Calculated properties

Compound	Symmetry	Case	Functional	Remark	Result
interstitial hydrogen in amorphous indium tin zinc oxide (In:Sn:Zn = 1:1:1)	-	-1 charge state, H–In bond lengths 1.69 Å and 2.31 Å, shortest H···O distance 2.33 Å	r2SCAN	a learned potential made the glass; this method's wavenumbers just missed their lab check	maximum harmonic vibrational wavenumber of H 1879 cm⁻¹; Bader charge of the hydrogen atom -0.32 e
AlN(0001) 2×2 (N adatoms, H-covered)	-	reaction Ga(C2H5)3(g) + H* → Ga(C2H5)2* + C2H6(g) (exchange with a surface group; the molecule's C atom bonds to the surface group's H atom, and the rest of the molecule stays on the surface) at a surface N adatom, periodic surface cell, 1.00 nm²	ωB97M-V//r2SCAN+rVV10	not checked against measurements; a higher saddle may lie on the way; a lower path may exist; the saddle covers only a later part of the step; the saddle covers only part of the step	energy barrier of the reverse surface reaction, from adsorbed products 0.91 eV
[VO(C2H4NO2)(H2O)3]⁺(aq)	-	octahedral, doublet, ligand bound by 1 amine N and 1 carboxyl O; ligand, in any protonation state: glycinate	ωB97M-V/SMD//B3LYP-D4 with 12 explicit outer waters	-	intrinsic atomic orbital charge summed over the explicit outer waters 0.34 e
monoclinic Ga2O3	-	gallium-site lithium adjacent to gallium-site zirconium (Li_Ga–Zr_Ga), charge +1, spin 1, on the Ga site with 4 O at a mean 1.84 Å and the Ga site with 6 O at a mean 2.00 Å, about C1 symmetry, nucleus: Zr with 6 O at 2.03 to 2.17 Å, part of the defect, 4.85 Å from the atom with the most spin	DD-PBE0 on HSE06 geometries	the sign means little, as η is near 1	quadrupolar coupling constant of ⁹¹Zr -35.9 MHz
(21-31) twin boundary in hcp Ru with Ge solute	-	replacing Ru at the most compressed boundary site, coverage of one solute atom per 0.93 nm²	r2SCAN	this method missed its lab check	segregation energy relative to a substitutional site in bulk Ru (negative = favorable segregation) -0.21 eV
monoclinic HfO2	No. 14	hafnium-site aluminum adjacent to a lithium interstitial defect (Al_Hf–Li_i), charge +1, spin 1/2, about C1 symmetry, nucleus: O with 3 Hf at 2.09 to 2.17 Å and 1 O at 2.17 Å, 2.17 Å from the atom with the most spin	r2SCAN on HSE06 geometries	-	¹⁷O NQCC -5.99 MHz; spin-up minus spin-down electron count in the atom's Voronoi cell 0.433 electrons
Si3H8* → SiH3SiH2SiH2* + H* on the Ni-terminated (100) surface of δ-Ni2Si (b < a < c setting) with 2.9 CH2CHCH2/nm² preadsorbed	-	cell cross-section 1.05 nm^2	optB88-vdW//rev-vdW-DF2	not checked against measurements; the layer rearranges into a higher form than its reference, and a lower one may exist; an adsorbate has partly split; it may split as it lands	reaction energy at infinite separation of the adsorbed species -0.06 eV
a-Al2O3 (7.2 OH/nm²)	-	surface Al atom (bonded to 4 O, and to N of the adsorbate; 1.8 Å below the adsorbate-free surface's top heavy atom) beside intact adsorbed Hf(NEtMe)4, surface coverage 0.45 nm⁻²	r2SCAN on r2SCAN+rVV10 geometries	one small patch, and a learned potential made the glass; the surface is metastable, as it has a lower form; at best metastable, as a reacted form is lower	ground-state q_Bader(Al) 2.50 e; final-state Bader charge of Al, including the core-hole charge 2.90 e
clean W(110)	-	C atom (bonded to 2 H and 2 C; one of 2 alike) of intact adsorbed (benzene)(1,3-cyclohexadiene)ruthenium, surface coverage 0.88 nm⁻²	RPBE ΔSCF on r2SCAN+rVV10 geometries	not checked against measurements; partly dissociated, with a bond stretched by over 18%	core-level C 1s binding-energy shift (relative to C bonded to 2 H and 2 C in gaseous Ru(C6H6)(chd), after adding the adsorbate-free surface's work function) 0.01 eV
gaseous GaMe3(AsH3)	-	name: (arsine)trimethylgallium	G0W0@ωB97X-D3(BJ)//ωB97X-D3(BJ)	not checked against measurements	binding energy of occupied level 8, counted from the highest, with levels of like energy grouped 21.4 eV; binding energy of occupied level 9, counted from the highest, with levels of like energy grouped 21.7 eV; binding energy of occupied level 10, counted from the highest, with levels of like energy grouped 24.6 eV
antiferrodistortive SrTiO3	-	titanium-site rhodium (Rh_Ti), q = 0, S = 1/2, approximately C1 symmetry	DD-PBE0 on HSE06 geometries	some of the distortion may be the host's own	total spin-up minus spin-down population of the O atoms 0.37 electrons; total spin-up minus spin-down population of the Rh atoms 0.63 electrons; total spin-up minus spin-down population of the Sr atoms 0.00 electrons; total spin-up minus spin-down population of the Ti atoms -0.01 electrons
vacancy on an O site with F incorporated, near the interface of SiO2 on Si(001) (structure model 3)	-	0.4 Å into the a-SiO2 from interface 1	r2SCAN	one site in one model; one charge is only metastable; the passivant doesn't stay bonded at the defect; its rebonding leaves an atom further out short of a bond; its depth differs with its charge; the same calculation in HSE06 missed its lab check	thermodynamic charge-state transition energy (0/-1) from the top of the silicon valence band 0.83 eV
AlBrCl* → AlBr* + Cl* on D0₂₃-ZrAl3(110), Al-terminated	-	-	RPBE//rev-vdW-DF2	-	activation energy from the adsorbed reactant 0.26 eV
In2O3 monolayer in the α-In2Se3 structural family	-	octahedrally coordinated cations with a centred middle anion (AbCaB), lattice of the polar phase	HSE06 on r2SCAN+rVV10 geometries	not checked against measurements; the polar form has no barrier to reversal	total energy referenced to the polar state -258.25 meV per 5-atom cell
WC	No. 187	beryllium diffusion via vacancies, on the C sublattice, in a pair with one C vacancy	RPBE on r2SCAN geometries	not checked against measurements; activation energies built on it missed their lab check	migration energy in the (001) plane 2.92 eV; Em (3D), upper bound 4.65 eV; highest saddle-point energy for solute jumps, relative to the most stable solute–vacancy pair 0.79 eV
Mn/Cu(100) (single adatom)	-	not reacted with the substrate	PBEsol	the same calculation in r2SCAN+rVV10 missed its lab check	adatom binding energy Eb, free-atom reference (positive = bound) 3.04 eV